Computed values

Ru at the Σ9 (114)[1-10] symmetric tilt grain boundary in fcc Ir, taking the place of iridium atoms, 3.19 solute atoms per square nanometre | LAK + Landauer transport (remark: the same calculation in r2SCAN missed its lab check on pure metals' clean boundaries; a lower structure may exist; the solute hardly binds there; the solute's site lies off the boundary plane; may not be converged) | added area-specific resistance vs. the undoped boundary 0.012 fΩ m² | area-specific resistance 0.582 fΩ m² | ⟨R⟩, average electron reflection probability 54.0 % | area-normalized Landauer conductance 0.9289 ×10¹⁵ S/m²
the reaction AlH(Me-amd)* → Al(Me-amd)* + H* on Cu(111), Me-amd: N,N'-dimethylacetamidinate | harmonic transition-state theory on optB88-vdW//rev-vdW-DF2 (remark: the same calculation in rev-vdW-DF2 missed its lab check on barriers) | log₁₀ of the forward rate constant k_f (s⁻¹) at 200 °C 12.3 | log₁₀ of the forward rate constant k_f (s⁻¹) at 300 °C 12.5 | log₁₀ of the forward rate constant k_f (s⁻¹) at 400 °C 12.7 | lg(k_rev/s⁻¹) at 300 °C, site-normalised, unit coverages 11.9
an extra Rh atom in amorphous sp²-bonded BN, charge 0, mean over cells | HSE06 on r²SCAN geometries (remark: not checked against measurements; the glass is a bond-switching model; the guest binds to a flaw of the glass in some cells; may be too low, as a lower state was found) | effective migration barrier over 10 Å, measured from the lowest site 1.82 eV
Si on W's site beside a vacancy of Se in free-standing monolayer 2H-WSe2 | rev-vdW-DF2 (remark: not checked against measurements) | formation energy when neutral (from diamond-structure Si, bcc W and solid Se) 4.85 eV
adsorbate-free Al(111) surface, ordered monolayer of the phosphonic acid C11H26NO3P (R-PO(OH)2 → RPO3H* + ½ H2, R = 11-aminoundecyl), 2-molecule cell, 4.15 molecules/nm² | BEEF-vdW on rev-vdW-DF2 geometries (remark: not checked against measurements; a thicker slab binds a little more weakly) | reaction energy per molecule relative to the uncoated surface and gas-phase molecules (negative = favorable) -2.88 eV
amorphous mixed oxide of indium, gallium and zinc in the atomic proportions 5:1:6, Zn atom (bonded to 4 O at 1.93 to 2.01 Å), quenched sample no. 7, free of defects | HSE06 on r²SCAN geometries (remark: such values missed their lab check; a learned potential made the glass) | C_Q(⁶⁷Zn) -10.7 MHz
otherwise uncovered (110) surface of GaAs, reaction H* + H* → H2(g) (recombinative desorption) at two bonded surface atoms (Ga-H and P-H), 1.35 nm² supercell | transition-state theory on rev-vdW-DF2//r²SCAN+rVV10 (remark: r2SCAN+rVV10 missed its lab check on barriers; a higher saddle may lie on the way) | log10[k(400 °C)/s⁻¹] 1.7 | log10[k(550 °C)/s⁻¹] 3.8 | log10[k(700 °C)/s⁻¹] 5.3
Si-N bond breaking in silicon oxynitride (modeled by the cluster Si(OSiH3)(NH2)2-NHSiH3) by H2O with assistance from NH3 in aqueous solution, associative attack at 1 molar etchant, with 3 more water molecules included explicitly | PBE0-D3(BJ)/SMD//B3LYP-D4 (remark: this method missed its lab check) | ΔG_IM4 relative to the sum of the isolated reactants (adduct, T = 25 °C) 37.8 kJ/mol | ΔG(INT5, adduct) at 25 °C relative to separated reactants 17.4 kJ/mol | ΔG(TS6, Si–N cleavage) vs. separated reactants at 25 °C 25.5 kJ/mol | ΔG(separated reactants → product complex) at 25 °C -31.3 kJ/mol
amorphous In-Zn mixed oxide with a molar In-to-Zn ratio of 1:2, Zn atom (bonded to 3 O; to 4 O without the defect; 1.75 Å from the defect) at an O vacancy holding one H (charge -1; as H on metal; the missing O was bonded to 4 Zn; nearest metals Zn at 1.7 Å, Zn at 1.7 Å, Zn at 1.9 Å, Zn at 2.3 Å and Zn at 3.2 Å) | LAK on r²SCAN geometries (remark: such values missed their lab check; a learned potential made the glass; it may ionize in a larger cell; metals trap two of the electrons, and in HSE06 such forms are almost never as stable as charge +1) | C_Q(⁶⁷Zn) 12.4 MHz
a shorted capacitor of tetragonal (P4mm) PbTiO3 (001) between Al(001) electrodes, 16 cation planes thick, ending in TiO2 below and PbO above, fcc Al strained to fit the film, abrupt single-domain model, polarized toward the top interface, planes counted from the interface that the polarization points away from | r²SCAN+rVV10 (remark: not checked against measurements) | layer-resolved density of states at E_F for cation layer 7 0.039 per eV per cation | layer-resolved density of states at E_F for cation layer 8 0.00014 per eV per cation | layer-resolved density of states at E_F for cation layer 9 0.0079 per eV per cation | layer-resolved density of states at E_F for cation layer 10 3e-05 per eV per cation | layer-resolved density of states at E_F for cation layer 11 0.0013 per eV per cation | layer-resolved density of states at E_F for cation layer 12 0.00019 per eV per cation
the gas-phase oxidative addition NbHCp2 + Si2H6 → NbH(SiH3)2Cp2 | ωB97M-V//ωB97X-D3(BJ) (remark: this method missed its lab check on transition metals' reaction enthalpies) | 298 K reaction enthalpy -157.5 kJ/mol | Gibbs free energy change for the reaction at 100 °C and 1 bar -78.4 kJ/mol | Gibbs free energy change for the reaction at 200 °C and 1 bar -57.4 kJ/mol | Gibbs free energy change for the reaction at 300 °C and 1 bar -36.5 kJ/mol | Gibbs free energy change for the reaction at 400 °C and 1 bar -15.9 kJ/mol
amorphous In-Ga-Zn oxide (In:Ga:Zn = 1:1:4), O atom (of those within 4 Å) whose 1s level changes most at an O vacancy holding two H (charge 0) | r2SCAN (remark: such values missed their lab check; a learned potential made the glass; some sites include a lasting rearrangement of the glass) | ¹⁷O C_Q magnitude (mean of 6 sites) 2.49 MHz | lowest absolute value of C_Q(¹⁷O) across 6 sites 1.99 MHz | 6-site maximum of the magnitude of C_Q = eQV_zz/h for O-17 3.15 MHz | standard deviation (1σ) of the magnitude of the ¹⁷O quadrupolar coupling constant C_Q over 6 sites 0.45 MHz